crystal	space group	system	method	remark	result
t-phase Hf₀.₅Zr₀.₅O₂ (P42/nmc) with 6.25% Y (cation-site basis) and 1.56% compensating O vacancies (O-site basis)	-	clamped to the polar phase's (001) plane at +1% biaxial strain, in its own lowest orientation, one quasi-random Hf15Zr15Y2O63 cell	r2SCAN+rVV10	not checked against measurements; the tetragonal cell is distorted, and is tetragonal only on average	smallest pseudocubic lattice constant 5.076 angstrom; second-longest pseudocubic lattice parameter 5.105 angstrom; longest pseudocubic axis 5.315 angstrom
bare, unpassivated (110) NiAl	-	O atom (bonded to C and Si, and to Al of the surface) of intact adsorbed SiMe3(OMe), coverage 1.08 per nm²	RPBE ΔSCF on r2SCAN+rVV10 geometries	not checked against measurements; the hole is probably overscreened in this small cell	core-level O 1s binding-energy shift (relative to O bonded to C and Si in gaseous SiMe3(OMe), after adding the adsorbate-free surface's work function) 0.19 eV
cubic O₃Y₂	-	V_O center, charge +1, spin 1/2, about C1 symmetry, nucleus: Y with 5 O at 2.17 to 2.27 Å, 4.23 Å from the atom with the most spin	HSE	hardly checked against measurements for such a metal; the orbital term is left out, and may be large; the isotropic part lacks core polarization	A_iso(⁸⁹Y) -42.5 MHz; ⁸⁹Y dipolar hyperfine coupling constant T (A∥ = A_iso + 2T) -5.32 MHz
ordered Hf₀.₅Zr₀.₅O₂	P-1	W_Zr center, an ordered alloy	r2SCAN with HSE06 band edges	spin-orbit coupling matters here, and is left out; less sure for a partly filled d or f shell; the host's gap may be too narrow	(+2/+1) thermodynamic transition level above the valence band edge 2.85 eV; (+2/+1) thermodynamic transition level below the conduction band edge 2.53 eV; (+1/0) thermodynamic transition level above the valence band edge 3.40 eV; (+1/0) thermodynamic transition level below the conduction band edge 1.98 eV; (0/−1) thermodynamic transition level above the valence band edge 5.00 eV; (0/−1) thermodynamic transition level below the conduction band edge 0.38 eV
bare Si(100) with asymmetric dimers in a p(2×2) arrangement	-	reaction Hf(NEtMe)4 → Hf(NEtMe)3* + NEtMe* (dissociative adsorption), 1.18 nm² cell	HSE06-D3(BJ)//r2SCAN+rVV10	not checked against measurements; other bonds change too	E_rxn (product vs. separated reactants) -4.00 eV
polar orthorhombic (Pca21) HfO2 with W on 12.5% of the cation sites and compensating vacancies on 6.25% of the cation sites	-	stress-free, one quasi-random Hf26W4O64 cell, uniform polarization reversal with the polar and spacer layers swapping roles	GGA-PBEsol	the same calculation in r2SCAN+rVV10 missed its lab check; real films switch at far lower fields	intrinsic Ec from the steepest slope of the path (forward) 11.3 MV/cm; intrinsic Ec from the steepest slope of the path (backward) 8.1 MV/cm
aqueous hydrolysis of the silicon–nitrogen bond by H2O in silicon nitride modeled as the Si(NHSiH₃)(NH₂)₂-NHSiH₃ cluster	-	3 further explicit waters, in pure water, associative path	PBE0-D3(BJ)/SMD//B3LYP-D4	this method missed its lab check	relative Gibbs energy of the pre-reactive complex (25 °C, separated reactants as zero) 6.5 kJ mol⁻¹; ΔG of TS1 for Si-O bond formation at 25 °C with respect to the separate reactants 74.7 kJ mol⁻¹; ΔG for forming the first intermediate, an adduct, from the separate reactants at 25 °C -4.5 kJ mol⁻¹; Gibbs free energy of the second transition state (H transfer) relative to the separated reactants at 25 °C 34.3 kJ mol⁻¹; Gibbs free energy of the second intermediate (adduct) relative to the separated reactants at 25 °C 30.4 kJ mol⁻¹; Gibbs free energy of the third intermediate (adduct) relative to the separated reactants at 25 °C 14.0 kJ mol⁻¹
alpha-Al₂O₃	R-3c	Li_Al center, charge -2, no free-carrier scattering, 1e20 defects/cm³	r2SCAN + T-matrix and Boltzmann transport	this method missed its lab check on dopants that give free carriers; the defect's scattering is probably a little low	average inverse phonon lifetime due to defects at 2 THz 0.28 ns⁻¹; average inverse phonon lifetime due to defects at 3 THz 1.3 ns⁻¹; average inverse phonon lifetime due to defects at 4 THz 3.7 ns⁻¹; average inverse phonon lifetime due to defects at 6 THz 24 ns⁻¹; average inverse phonon lifetime due to defects at 8 THz 67 ns⁻¹; average inverse phonon lifetime due to defects at 12 THz 140 ns⁻¹
gaseous CH2FCHF	-	name: 1,2-difluoroethyl radical	B2GP-PLYP-D3(BJ)//ωB97X-D3(BJ)	-	adiabatic ionization energy 8.51 eV
one extra Ga atom in amorphous SiC:H containing 42% H	-	charge +1, Fermi level at mid-gap, mean over cells' lowest sites	PBEsol on r2SCAN geometries	not checked against measurements; the glass is a bond-switching model	heat of solution relative to bulk Ga 1.95 eV; E_sol (ref. free Ga atom) -1.12 eV
one Pt atom on suspended single-layer 1H-WSe₂ containing one W vacancy	-	-	RPBE on r2SCAN+rVV10 geometries	not checked against measurements; leaving the opening costs more	Ea for penetration of the sheet from above, from the landing site 0.12 eV; bottom-to-top penetration barrier (Eb) from the as-landed adsorbed state 0.12 eV
diffusion of oxygen along the Σ3 (111)[1-10] symmetrical tilt grain boundary in face-centered cubic aluminum	-	-	r²SCAN	this method missed its lab check	energy of the segregated solute minus that at its most stable site in bulk Al 0.00 eV
a single Cu adatom on one layer of pseudomorphic Cu on Ru(0001)	-	-	RPBE	the same calculation in r2SCAN+rVV10 missed its lab check on metal adatoms; the added element's arrangement is assumed	adatom binding energy relative to the free atom (negative = bound) -2.376 eV
second transition state in the aqueous cleavage of the Si-Si bond of Si(SiH3)(OH)2-SiH3 (a cluster model of silicon) by HO2⁻ (keeping its O-O bond)	-	3 further explicit waters, etchant at 1 mol/L, associative path; at this point: Si-Si breaks and H transfer	ωB97M-V/SMD//B3LYP-D4	-	Wiberg index of the scissile Si–Si bond to the leaving group 0.15; IAO net charge q(Si) of the central atom 1.46 e; leaving-silicon IAO charge -0.28 e
PtScSi	Pnma	r2SCAN structure, axes b < a < c	HSE	-	⟨vF⟩ 6.43 ×10⁵ m/s
Si dangling bond (backed by two Si and one O) with added F near the interface of La-doped HfO2/SiO2 on Si(001)	-	0.5 Å into the Si from interface 1, the upper (001) face of Si against SiO2	HSE	one site in one model; the site was built around H, so may be tight; a lower structure may be missing; not checked against measurements	binding energy referenced to interstitial fluorine 6.6 Å inside the silicon (positive when bound, Fermi level at the silicon valence band edge) 2.73 eV; binding energy relative to interstitial F at a depth of 6.6 Å in the Si (positive if bound) with the Fermi level at Si midgap 3.51 eV; E_bind w.r.t. interstitial F lying 6.6 Å into the Si (εF = E_CBM of Si, positive if exothermic) 3.50 eV
Si–N bond cleavage in SiH(NH₂)₂–NHSiH₃ (cluster model of H-rich nitride or polysilazane) by HF with H₃O⁺ in aqueous solution	-	3 further explicit waters, etchant at 1 mol/L, its parts already together, associative path	LC-ωPBE-D3(BJ)/SMD//B3LYP-D4	this method missed its lab check; probably overstates the barrier, as another protonated group would leave first; ωB97M-V's Si-N barriers are far below those from measured etch rates	ΔG‡ at 25 °C (maximum rise in G from the reactants or any prior minimum) 26.1 kJ mol⁻¹; log₁₀(k_TST/s⁻¹) per bond (25 °C, [preassociated etchant] = 1 M) 8.2
amorphous In₂O₃	-	O atom (bonded to 4 In; to 3 In without the defect; 3.38 Å from the defect) at an O vacancy holding one H (charge -1; as H on metal; the missing O was bonded to 3 In; nearest metals In at 1.8 Å, In at 1.9 Å, In at 2.2 Å, In at 3.5 Å and In at 3.5 Å)	LAK on r2SCAN geometries	such values missed their lab check; a learned potential made the glass; it may ionize in a larger cell; metals trap two of the electrons, and in HSE06 such forms are almost never as stable as charge +1; the sign means little, as η is near 1	¹⁷O quadrupolar coupling constant C_Q -2.25 MHz
wurtzite GaN with 25% Sc on the cation sublattice	-	(0001) film at +3% biaxial strain, one quasi-random Ga36Sc12N48 cell, single domain	r²SCAN	the same calculation in r2SCAN+rVV10 missed its lab check	d33,f (clamped film, out-of-plane) 10.70 pm/V
gas-phase dissociative electron attachment e⁻ + Si(nPr)Cl → SiCl + nPr⁻	-	-	CCSD(T)//ωB97X-D3(BJ)	not checked against measurements	0 K thermochemical threshold energy 3.00 eV
amorphous Ga-Zn oxide (Ga:Zn = 1:1)	-	Ga atom (with a share of the trapped electrons; neighbours O at 1.82, 1.87 and 1.99 Å; nearest metal Zn at 2.62 Å; 1.5 Å from the defect) at an O vacancy holding one H (charge -1; as H on metal; the missing O was bonded to 1 Ga and 3 Zn; nearest metals Ga at 1.5 Å, Zn at 1.7 Å, Zn at 1.8 Å, Zn at 2.0 Å and Ga at 3.3 Å)	LAK ΔSCF on r2SCAN geometries	not checked against measurements; a learned potential made the glass; metals trap two of the electrons, and in HSE06 such forms are almost never as stable as charge +1; without the cell's charged background, about 0.2 eV higher per unit of positive charge	Ga 2p core-level shift (CLS) from the mean Ga binding energy in the pristine film -0.53 eV
SZn	F-43m	inclusion of four hexagonally stacked layers on (111), both faces together, repeated every 50 Å	TASK on r2SCAN geometries	not checked against measurements; a shift away from the gap comes only from the repetition	calculated narrowing of the energy gap Eg -0.010 eV; valence band edge shift with respect to the perfect crystal 0.010 eV; E_CBM − E_CBM(perfect crystal) 0.021 eV
H-terminated Si₀.₇₅Ge₀.₂₅(001)-(2×1), pseudomorphically strained to Si (−1.0%)	-	reaction PH3(g) + H* → PH2* + H2(g) (exchange with a surface group; the two bonds swap partners) at a surface Si atom, 2.36 nm² cell	ωB97M-V//r2SCAN+rVV10 with a CCSD(T) cluster correction	not checked against measurements; one random arrangement of the alloy	pre-reaction adsorption energy, negative when bound -0.27 eV; overall reaction energy, from separated reactants to separated products -0.24 eV; E_rxn with the gaseous product still adsorbed, relative to the separated reactants -0.28 eV; energy of desorption of the gaseous product 0.04 eV
single Mn atom on freestanding 1H-WSe₂ monolayer with two adjacent Se vacancies in the top Se layer	-	-	rev-vdW-DF2 on r2SCAN+rVV10 geometries	not checked against measurements	Ea for penetration of the sheet from above, from the landing site 2.93 eV; bottom-to-top penetration barrier (Eb) from the as-landed adsorbed state 0.32 eV